bare W(100) surface, one impact of a neutral 8 eV He atom, incident along the normal, on a line that passes 0.70 Å from W at the top and 1.64 Å from W 1.5 Å below the top, slab at 0 K, at the moment of the greatest force on the projectile | PBEsol on r2SCAN geometries (remark: not checked against measurements; one trajectory, not a mean) | system potential energy measured from that of the unperturbed target and the free projectile 5.65 eV
bare Pt(111) surface, one impact of a neutral 6.8 eV Xe atom, incident axis tilted 45° from the surface normal, two top-layer Pt atoms 0.88 and 1.29 Å off axis, slab T = 0 K, at the time step of largest force on the projectile | RPBE on r2SCAN geometries (remark: not checked against measurements; one trajectory, not a mean) | system potential energy measured from that of the unperturbed target and the free projectile 4.18 eV